DFT results

| Crystal | Space group | Theory | Magnetic moment [μB/atom] |
|---|---|---|---|
| Ba3Mn2O8 | R-3m | DFT (r2SCAN) | 0.0 |
| Ba(BrO₃)₂·H₂O | #15 | DFT (r2SCAN) | 0.0 |